DFT results

Q: What does r²SCAN+rVV10 give for the reaction Sn-O-H* + InMe3 → Sn-O-InMe2* + CH4 (next cycle's ligand exchange; following O-H* + SnCl4 → O-SnCl3* + HCl and then O-SnCl3* + H2O → O-SnCl2(OH)* + HCl and then O-SnCl2(OH)* + H2O → O-SnCl(OH)2* + HCl and then O-SnCl(OH)2* + H2O → O-Sn(OH)3* + HCl; the grafted Sn is bonded to one O and one OH of the surface) on SiO₂(101) (α-cristobalite, 4.9 single silanols/nm²) (slab area 1.63 nm² per cell) (remark: the starting surface has a lower form)?
A: The pre-reaction HOMO level of the slab relative to E_vac is -7.86 eV and the slab LUMO energy relative to vacuum before the reaction step is -2.91 eV.

Q: What does r²SCAN+rVV10 give for the etch step (*Si)(*SiH)2Si• + CH3F(g) → (*Si)(*SiH)2SiF + CH3(g) (the dangling bond taking F from CH3F) on slab of Si(110) whose top-layer atoms are each capped with one H (supercell cross-section 1.25 nm²) (remark: its k-points omit Γ, so the gap may be too wide)?
A: The E_HOMO (slab, before reaction, vs. vacuum) is -5.07 eV, the lowest unoccupied level of the slab relative to the vacuum level before reaction is -3.87 eV and the E_HOMO − E_vac of the slab (after the step, any gaseous product desorbed) is -5.45 eV.

Q: What does r²SCAN+rVV10 give for the etch step *Ga + *NH + HCl(g) + H2O(g) → *Ga-Cl + *NH-H + H2O(g) (HCl splitting its H-Cl bond over Ga and NH, with H2O as the proton's relay) on GaN(101̄0) with all outermost Ga and N atoms singly capped by F and H respectively (supercell cross-section 0.99 nm²)?
A: The E_HOMO (slab, before reaction, vs. vacuum) is -8.09 eV, the lowest unoccupied level of the slab relative to the vacuum level before reaction is -5.20 eV and the change in surface-normal dipole per cell at the TS vs. the pre-reaction surface (outward positive) is 0.20 e Å.

Q: What does r²SCAN+rVV10 give for the reaction N-Zr(NEtMe)3* + N2H4 → N-Zr(NEtMe)2(NHNH2)* + HNEtMe (co-reactant's ligand exchange; following N-H* + Zr(NEtMe)4 → N-Zr(NEtMe)3* + HNEtMe; the grafted Zr is bonded to one NH and one NH2 of the surface) on β-Si3N4(0001) with 6.0 NH2 and 6.0 NH per nm² (1.50 nm² cell)?
A: The E_HOMO − E_vac of the slab after the reaction step with any gaseous product removed is -4.30 eV, the vacuum-aligned lowest empty level of the slab after reaction and purge of any gaseous product is -1.25 eV and the change in slab dipole per cell along the outward normal from before to after the step, once any volatile product has left is -0.12 e Å.

Task: estimate the r²SCAN+rVV10 result for a neutral Sc atom on Al's site in pristine AlN(112̄0) (slab area 1.07 nm² per cell) (remark: its k-points omit Γ, so the gap may be too wide).
Answer: E_HOMO of the slab with Sc in the top atomic layer, referenced to the vacuum level -5.61 eV, E_LUMO − E_vac of the slab with Sc in the topmost atomic layer -1.89 eV, highest occupied level of the slab with Sc in the second atomic layer, relative to vacuum -6.11 eV and vacuum-aligned LUMO of the slab with scandium in the second atomic layer -2.15 eV

Q: What does r²SCAN+rVV10 give for the etch step *OH + *OH → *O + H2O(g) (H2O forming from OH and a neighbouring OH; once the site has reacted with 2 HCl) on bare (001)-oriented monoclinic ZrO₂ surface (supercell cross-section 1.07 nm²) (remark: the initial surface may have a lower form; the surface is metastable, as it has a lower form)?
A: The E_HOMO (slab, before reaction, vs. vacuum) is -7.77 eV and the lowest unoccupied level of the slab relative to the vacuum level before reaction is -3.79 eV.

Task: estimate the r²SCAN+rVV10 result for the etch step (*Ge)(*GeH)2Ge• + ClF3(g) → (*Ge)(*GeH)2GeF + ClF2(g) (the dangling bond taking F from ClF3) on slab of Ge(110) whose top-layer atoms are each capped with one H (supercell cross-section 1.36 nm²) (remark: its k-points omit Γ, so the gap may be too wide).
Answer: E_HOMO (slab, before reaction, vs. vacuum) -4.88 eV and lowest unoccupied level of the slab relative to the vacuum level before reaction -4.07 eV

Task: estimate the r²SCAN+rVV10 result for the etch step *YF3 + *O + HF(g) + H2O(g) → *YF3-F + *O-H + H2O(g) (HF splitting its H-F bond over YF3 and O, with H2O as the proton's relay) on fluorinated bixbyite Y2O3(111), with 9.3 F per nm² (1.94 nm² cell) (remark: one edge is a state of the slab's back; the surface has many forms, and lower ones may exist).
Answer: E_HOMO (slab, before reaction, vs. vacuum) -5.62 eV, lowest unoccupied level of the slab relative to the vacuum level before reaction -2.05 eV and E_HOMO − E_vac of the slab (after the step, any gaseous product desorbed) -6.13 eV

Q: What does r²SCAN+rVV10 give for the etch step *ZnF2 + HCl(g) → *ZnF2-Cl + H (on 1 O), where Cl is shared with Zn (HCl splitting its H-Cl bond) on fluorinated wurtzite ZnO(101̄0) at an F density of 11.9 per square nanometre (supercell cross-section 1.34 nm²) (remark: the surface is metastable, as it has a lower form)?
A: The E_HOMO (slab, before reaction, vs. vacuum) is -7.96 eV, the lowest unoccupied level of the slab relative to the vacuum level before reaction is -6.21 eV and the outward supercell dipole with surface-bound products minus that of the starting surface is 0.09 e Å.

Q: What does r²SCAN+rVV10 give for the etch step *GaF3 + HCl(g) → *GaF3-Cl + H (on 1 O), where Cl is shared with Ga (HCl splitting its H-Cl bond) on fluorinated (010) surface of β-Ga₂O₃, with terminal and bridging F at 2.9 and 8.7 nm⁻² respectively (supercell cross-section 1.37 nm²) (remark: the surface is metastable, as it has a lower form)?
A: The E_HOMO (slab, before reaction, vs. vacuum) is -8.95 eV, the lowest unoccupied level of the slab relative to the vacuum level before reaction is -5.68 eV and the change in surface-normal dipole per cell at the TS vs. the pre-reaction surface (outward positive) is -0.28 e Å.

Task: estimate the r²SCAN+rVV10 result for the etch step (*N)(*O)2SiF + HF(g) + H2O(g) → (*N)(*O)SiF2 + *OH + H2O(g) (HF breaking the Si-O back bond, with H2O as the proton's relay) on amorphous Si₂N₂O surface with 1.7 NH₂/nm², 3.4 OH/nm² and 3.4 NH/nm² (at the reacting Si, whose initial neighbours F, O, O and N sit at 1.59, 1.62, 1.62 and 1.70 Å, with cleavage of the 1.62 Å bond, lateral cell area 1.18 nm²) (remark: its edge-sharing tetrahedra may be unusually reactive; one patch of a glass that a learned potential made; one site of one small amorphous model; the surface is metastable, as it has a lower form).
Answer: E_HOMO − E_vac of the slab (after the step, any gaseous product desorbed) -5.76 eV, lowest unoccupied eigenvalue of the reacted slab, referenced to the vacuum level, with no gas-phase products present -1.33 eV and dipole moment change Δμz per cell (z pointing out of the surface, after minus before the step, any volatile product removed) 0.14 e Å

Task: estimate the r²SCAN+rVV10 result for the etch step (*Ge)(*GeF)(*Si)SiF + H(g) → (*GeF)(*Si)SiHF + *Ge• (H• breaking the Si-Ge back bond, from the Si side) on F-covered Si₀.₅Ge₀.₅(100) surface (2×1, 1 F on each dimer atom) (at a site with one Si that starts bonded to F at 1.59, Si at 2.35, Ge at 2.39 and Ge at 2.47 Å, whose 2.39 Å bond breaks, 1.22 nm² cell) (remark: its k-points omit Γ, so the gap may be too wide; one random arrangement of the alloy).
Answer: E_HOMO (slab, before reaction, vs. vacuum) -7.05 eV and lowest unoccupied level of the slab relative to the vacuum level before reaction -5.64 eV